* AuSnBi2 (Pmmn, #59), (100) surface plane, 3.9 Å thick layer: r²SCAN+SOC (remark: doubtful) work function 4.23 eV
* Sc3Pt3CuGe2 (P-62m, #189), (10-10) surface plane, 5.7 Å thick layer: HSE06 hybrid DFT work function 3.90 eV
* Ir3Ni (Pmmm, #47), (110) surface plane, 4.4 Å thick layer: GGA-PBEsol work function 5.43 eV
* CoCr2Te4, (001)-oriented film, thickness t ≈ 12 Å (ordered-cell indices): GGA-PBEsol work function 4.58 eV
* SrCa2Zn2 (I4/mmm, #139), (100) surface plane, 9.8 Å thick layer: DFT-LDA work function 2.90 eV
* Ni2AuIn2 (P4/mbm), (100) surface, 3.4 Å film: r2SCAN meta-GGA work function 4.19 eV
* FeCoNi2 (P-3m1, #164), (11-20) surface plane, 3.7 Å thick layer: r²SCAN+rVV10 work function 4.17 eV
* C40 chromium disilicide (P6_222, #180), (0001) surface plane, 12.6 Å thick layer: r2SCAN meta-GGA work function 4.15 eV; vs observed: CrSi2 (P6222): work function = 3.9 eV (approximate mid-value of reported values)
* Y5Ru4Ni (P4/mmm, #123), (101) surface plane, 9.9 Å thick layer: MVS work function 3.21 eV
* V3Ag2 (I4/mmm, #139), (110) surface plane, 8.5 Å thick layer: GGA-PBEsol work function 4.50 eV
* Ir3Sn4 (R-3m), (10-11) surface, 10.7 Å film: HISS work function 4.45 eV
* CuGe2As3 (Imm2, #44), (100) surface plane, 7.9 Å thick layer: GGA-PBEsol work function 4.90 eV
* SrAu2Sn2 (P4/nmm, #129), (100) surface plane, 9.3 Å thick layer: GGA-PBEsol work function 3.94 eV
* TaRu3Si2 (P4/mmm, #123), (101) surface plane, 11.1 Å thick layer: EV93 work function 3.78 eV
* Pt5Au (P4/mmm), (110) surface, 9.9 Å film: r²SCAN+SOC work function 5.62 eV
* Ru4RhAl5, (110)-oriented film, slab thickness ca. 9 Å, Miller indices {310} referred to the underlying cubic lattice: HSE12s+SOC work function 4.11 eV
* TaMoSe3Te (Cm), sheet, 2 layers: r²SCAN+D3(BJ) (remark: doubtful) work function 5.19 eV
* Sc3NiAu2 (P-3m1), (10-10) surface, 8.0 Å film: GGA-PBEsol work function 3.46 eV
* NbMo5 (C2/m, #12), (010) surface plane, 4.5 Å thick layer: HSE03 work function 4.42 eV
* rutile-type PdF2 (P42/mnm), (001) surface, 8.7 Å film: r2SCAN meta-GGA work function 5.39 eV
* HfZrCoAs, (100) film, about 10 Å thick (on the ordered crystal's own axes): GGA-PBEsol work function 4.07 eV
* Ba2TaAs3, (100)-oriented film, about 13 Å thick, orientation given in the ordered crystal's axes, with phosphorus in place of the outermost arsenic: GGA-PBEsol work function 2.12 eV
* D023 MgAg3, (100) surface plane, 4.1 Å thick layer: r²SCAN+rVV10 work function 4.23 eV
* Hf4O, (010) film, about 14 Å thick, with Sn for the outermost Hf: HSE12s work function 4.50 eV
* BaMo3Te3 (P6_3/m, #176), (0001) surface plane, 11.4 Å thick layer: r2SCAN meta-GGA work function 3.27 eV
* Ni3N (P6322), (11-20) surface, 6.8 Å film: r2SCAN meta-GGA work function 4.59 eV
* Ba3MnN3 (P63/m), (0001) surface, 10.9 Å film: GGA-PBEsol work function 2.24 eV
* ZrTaSi (P4/nmm, #129), (100) surface plane, 7.6 Å thick layer: HSE06 hybrid DFT work function 4.06 eV
* Li2ZnSi (P63/mmc), (0001) surface, 12.2 Å film: rVV10 work function 2.47 eV
* SnCoGe (F-43m, #216), (110) surface plane, 10.4 Å thick layer: r2SCAN meta-GGA work function 4.61 eV
* Ba2LaO3, (001)-oriented film, about 12 Å thick, orientation given in the ordered crystal's axes, with calcium in place of the outermost barium: DFT-LDA work function 2.76 eV
* SnSb3Te6, two-dimensional (2D) nanosheet: BEEF-vdW work function 5.06 eV